{"compound": "cubic La2O3 (110) grown on bcc W (110)", "method": "r2SCAN+rVV10", "remark": "carriers leaked into the film; this method missed its lab check", "total (electronic + ionic) out-of-plane dielectric constant of the film": 16.9}
{"compound": "P41212 SiO2(101) on graphene", "method": "r2SCAN+rVV10", "remark": "this method missed its lab check", "total (electronic + ionic) out-of-plane dielectric constant of the film": 4.03}
{"compound": "AlF3 (10-14) grown on TiAl (101)", "method": "r2SCAN+rVV10", "remark": "this method missed its lab check", "total (electronic + ionic) out-of-plane dielectric constant of the film": 4.97}
{"compound": "LaOF (001) grown on RuAl (100)", "method": "r2SCAN+rVV10", "remark": "this method missed its lab check", "total (electronic + ionic) out-of-plane dielectric constant of the film": 10.7}
{"compound": "P-3m1 Mg(OH)2(0001) on Im-3m Mo(110)", "method": "r2SCAN+rVV10", "remark": "this method missed its lab check", "total (electronic + ionic) out-of-plane dielectric constant of the film": 4.16}
{"compound": "Y2O3 (110) grown on RuAl (110)", "method": "r2SCAN+rVV10", "remark": "this method missed its lab check", "total (electronic + ionic) out-of-plane dielectric constant of the film": 12.5}
{"compound": "triclinic HfZrO4 (001) grown on Ta (100)", "method": "r2SCAN+rVV10", "remark": "this method missed its lab check", "total (electronic + ionic) out-of-plane dielectric constant of the film": 15.4}
{"compound": "Pmc21 AlGaN2(010) on I4/mmm WSi2(001)", "method": "r2SCAN+rVV10", "remark": "this method missed its lab check", "total (electronic + ionic) out-of-plane dielectric constant of the film": 8.76}
{"compound": "Mg(OH)2 (0001) grown on CoSi2 (111)", "method": "r2SCAN+rVV10", "remark": "this method missed its lab check", "total (electronic + ionic) out-of-plane dielectric constant of the film": 4.05}
{"compound": "tetragonal HfO2 (001) (distorted by relaxation) grown on TaC (100)", "method": "r2SCAN+rVV10", "remark": "this method missed its lab check", "total (electronic + ionic) out-of-plane dielectric constant of the film": 18.6}
{"compound": "Fd-3m La2Zr2O7(110) on Im-3m Mo(110)", "method": "r2SCAN+rVV10", "remark": "this method missed its lab check", "total (electronic + ionic) out-of-plane dielectric constant of the film": 28.2}
{"compound": "CaF2 (110) grown on Nb (110)", "method": "r2SCAN+rVV10", "remark": "this method missed its lab check", "total (electronic + ionic) out-of-plane dielectric constant of the film": 6.97}